Calculated properties

According to r²SCAN, Ca3Ag (space group P-6m2) has a mass density of 2.621 g cm⁻³, a mean nearest-neighbour (NN) spacing of 3.290 Å, an a of 3.983 Å, a lattice parameter c of 10.52 Å and an average of the 12 shortest interatomic distances from the Ag site of 3.524 Å. At the GGA-PBEsol level, ordered Rb0.5Na0.5MgP (space group P4mm) shows a mass density of 2.478 g cm⁻³, a mean nearest-neighbour (NN) spacing of 2.832 Å, an a of 4.359 Å, a lattice parameter c of 7.723 Å and an average of the 13 shortest interatomic distances from the Rb site of 3.627 Å. According to HSE, Li2BaHfO4 (space group I-42m) has a mass density of 5.816 g cm⁻³, a mean nearest-neighbour (NN) spacing of 2.078 Å, an a of 5.548 Å, a lattice parameter c of 7.303 Å and an average of the 4 shortest interatomic distances from the Hf site of 1.958 Å. At the GGA-PBEsol level, V2W (space group C2/m) shows a mass density of 11.43 g cm⁻³, a mean nearest-neighbour (NN) spacing of 2.576 Å, an a of 9.601 Å, a b of 3.032 Å, a lattice parameter c of 6.040 Å and a conventional unit-cell parameter β of 109.2 degrees. At the r²SCAN level, La2RuPd (space group Fm-3m) shows a mass density of 8.607 g cm⁻³, a mean nearest-neighbour (NN) spacing of 3.121 Å, an a of 7.208 Å and an average of the 8 shortest interatomic distances from the La site of 3.121 Å. According to r²SCAN, AgCuHgSiTe4 (space group I-4) has a mass density of 6.360 g cm⁻³, a mean nearest-neighbour (NN) spacing of 2.621 Å, an a of 6.278 Å, a lattice parameter c of 12.06 Å and an average of the 4 shortest interatomic distances from the Si site of 2.551 Å. At the r²SCAN level, Nb4CoIr3 (space group I4/mmm) shows a mass density of 13.54 g cm⁻³, a mean nearest-neighbour (NN) spacing of 2.773 Å, an a of 5.682 Å, a lattice parameter c of 7.649 Å, an average distance between Ir and its 12 nearest neighbours of 2.796 Å and an average distance between Co and its 12 nearest neighbours of 2.796 Å. According to r²SCAN, Ru3CN2 (space group Amm2) has a mass density of 8.921 g cm⁻³, a mean nearest-neighbour (NN) spacing of 1.961 Å, an a of 2.724 Å, a b of 9.698 Å, a lattice parameter c of 4.838 Å and a mean first-shell distance ⟨R⟩ for the Ru site of 2.108 Å. At the HSE level, YAsO3 (space group R3m) shows a mass density of 4.044 g cm⁻³, a mean nearest-neighbour (NN) spacing of 1.873 Å, an a of 6.068 Å, a lattice parameter c of 8.184 Å and an average of the 6 shortest interatomic distances from the Y site of 2.291 Å. At the r2SCAN+D3(BJ) level, Se2Br (space group C2/m) shows a mass density of 4.706 g cm⁻³, a mean nearest-neighbour (NN) spacing of 2.562 Å, an a of 13.17 Å, a b of 3.649 Å, a lattice parameter c of 7.652 Å and a conventional unit-cell parameter β of 114.1 degrees. At the GGA-PBEsol level, LaZr5Al4 (space group P4/mmm) shows a mass density of 5.777 g cm⁻³, a mean nearest-neighbour (NN) spacing of 2.960 Å, an a of 3.052 Å, a lattice parameter c of 21.69 Å and a mean first-shell distance ⟨R⟩ for the Zr site of 2.956 Å. According to r²SCAN, Ge3Pb5 (space group R3m) has a mass density of 7.581 g cm⁻³, a mean nearest-neighbour (NN) spacing of 2.754 Å, an a of 4.533 Å, a lattice parameter c of 46.31 Å and an average of the 4 shortest interatomic distances from the Pb site of 2.895 Å.